Mo1 Ta5 [No. 65]
functional: r²SCAN+SOC
volume per atom: 17.6 Å3/atom

As3 Be4 Cs1 [No. 123]
functional: PET-OMAD-S (machine-learned potential)
volume per atom: 18.1 Å3/atom